Simulation summary

DFT (PBEsol) run on perovskite YVO3 (Pnma), arsenic-on-oxygen substitution (4-fold site), 1 in every 24 substituted finished: substitution energy = 7.37 eV
PET-OMat-S (machine-learned potential) run on trigonal WMo2Se2Te4 (P3m1), phosphorus-on-tellurium substitution (site 2 of 4), 1 in every 28 substituted (remark: doubtful: it includes the strain energy of another functional's geometry) finished: substitution energy = 0.24 eV
hybrid DFT (HSE06) run on orthorhombic La2NiS (Cmcm), neutral interstitial sulfur, 32-atom host supercell finished: density of states within about 0.4 eV of the Fermi level = 0.511 states/eV per atom
DFT (PBEsol) run on tetragonal Mg2ScZn (I4/mmm) finished: density of states within about 0.4 eV of the Fermi level = 0.518 states/eV per atom
HSEsol run on rhombohedral Sn2PtSe6 (R-3), 2D sheet, thickness 1 layer finished: calculated smallest direct gap = 2.190 eV
DFT (PBEsol) run on K2MgSnTe4 (I-42m), (100) surface, 4.3 Å film finished: surface energy = 0.21 J/m2
hybrid DFT (HSE06) run on CdGeO3 ilmenite (R-3) finished: calculated band gap = 3.35 eV
DFT (r2SCAN) run on monoclinic LiMgCl2Br(010) (P2_1/m), 5.6 Å thin film finished: surface energy = 0.30 J/m2
PET-OMat-S (machine-learned potential) run on monoclinic Sc5SbP3Se (Cm) finished: transverse speed of sound in a polycrystal = 3.534 km/s, elastic Debye temperature = 426.5 K
hybrid DFT (HSE06) run on tetragonal ZrNi2Al5 (I4/mmm), hafnium-on-zirconium substitution, 1 in every 5 substituted finished: density of states within about 0.4 eV of the Fermi level = 0.232 states/eV per atom
PET-MAD-S 1.6 (machine-learned potential) run on BaTeS3 (Pnma), (001) surface, 5.5 Å film finished: surface energy = 0.30 J/m2
DFT (r2SCAN) run on CuSn4 (P4/nbm), (101) surface, 4.3 Å film finished: mean distance to the nearest neighbour = 2.605 Å, distance between the film's outermost nuclei = 3.056 Å, shortest distance between two atoms = 2.568 Å
DFT (r2SCAN) run on tetragonal LiAg3Cl4(100) (I-42m), 14.5 Å thin film finished: ionization potential = 7.49 eV
r2SCAN+D3(BJ) run on monoclinic SrGeSe3(001) (C2/m), 18.8 Å thin film finished: ionization potential = 5.14 eV
vdW-DF-cx run on PtPdTe3S, nickel-on-platinum substitution in a sheet, 1 in every 4 substituted (remark: doubtful: it includes the strain energy of another functional's geometry) finished: substitution energy = 0.37 eV
rev-vdW-DF2 run on monoclinic La2SiBr2 (C2/m) finished: volume = 33.0 Å³/atom
AM05 run on NiAs-type SnCu, gallium-on-tin substitution, 1 in every 16 substituted finished: density of states within about 0.4 eV of the Fermi level = 0.299 states/eV per atom
DFT (PBEsol) run on Cd2Zn2SSe3 (R3m), As substituting for Se (next to 4 Zn), 1 in 12 (remark: doubtful: the moment doesn't fit the electron count, so bands are partly filled on this k-mesh) finished: calculated widest gap near the Fermi level = 0.500 eV, calculated gap between filled and empty levels = 0.000 eV
DFT (r2SCAN) run on orthorhombic YNiGa(010) (Pnma), 8.5 Å thin film finished: density of states within about 0.2 eV of the Fermi level = 0.645 states/eV per atom
DFT (r2SCAN) run on orthorhombic Mg7ZnO8 (Pmmm), neutral magnesium vacancy defect (site 2 of 4), 32-atom host supercell finished: mean outward shift of the defect site's first shell of neighbours = 0.125 Å, largest shift of a host atom = 0.172 Å
DFT (r2SCAN) run on trigonal SrCu2GeS4 (P3_221), neutral interstitial sulfur, 24-atom host supercell finished: calculated widest gap near the Fermi level = 0.961 eV, calculated gap between filled and empty levels = 0.065 eV [experiment: undoped SrCu2GeS4 (trigonal): band gap 2.8 eV]
MACE-MPA-0 (machine-learned potential) run on hexagonal SrPd3Ag2 (P6/mmm) finished: volume = 20.3 Å³/atom
DFT (r2SCAN) run on chalcopyrite cadmium tin phosphide, cobalt-on-tin substitution, 1 in every 8 substituted finished: lattice constant a = 5.900 Å, lattice constant c = 11.37 Å, mean distance from the doped site to its 4 nearest neighbours = 2.200 Å, change in volume per atom = -3.083 %
SOGGA11 run on tetragonal Pd14SnSb (P4/mmm), neutral tin-on-palladium antisite defect (site 4 of 5), 32-atom host supercell finished: density of states within about 0.4 eV of the Fermi level = 0.874 states/eV per atom
hybrid DFT (HSE06) run on La4Te2SeS (P2/m) finished: density of states within about 0.4 eV of the Fermi level = 0.378 states/eV per atom
hybrid DFT (HSE06) run on monoclinic SrTlO2Br(010) (P2_1/m), 8.7 Å thin film finished: calculated band gap = 3.51 eV
DFT (LDA) run on trigonal TlMnAsI6 (P312), neutral interstitial manganese, 27-atom host supercell finished: net spin moment of the cell = 20 μB, largest spin moment on one atom = 4.527 μB
hybrid DFT (HSE06) run on tetragonal Co2AgAl3(110) (P4/mmm), 4.0 Å thin film finished: magnetic moment = 0.54 μB/atom
hybrid DFT (HSE06) run on monoclinic Sn3Ge7Si6 (Cm), phosphorus-on-germanium substitution (site 2 of 7), 1 in every 14 substituted (remark: doubtful) finished: density of states within about 0.4 eV of the Fermi level = 0.142 states/eV per atom
DFT (PBEsol) run on rhombohedral Hf3ZrC2N2 (R3m), silicon-on-carbon substitution (next to 3 Hf and 3 Zr), 1 in every 8 substituted finished: density of states within about 0.4 eV of the Fermi level = 0.245 states/eV per atom
hybrid DFT (HSE06) run on triclinic Pb2Cd6Se5Te3 (P1), neutral cadmium-on-tellurium antisite defect (site 3 of 3), 32-atom host supercell finished: calculated widest gap near the Fermi level = 0.527 eV, calculated gap between filled and empty levels = 0.527 eV
BEEF-vdW run on monoclinic YInSe3(010) (P2_1/m), 8.3 Å thin film (remark: doubtful: it includes the strain energy of another functional's geometry) finished: surface energy = 0.47 J/m2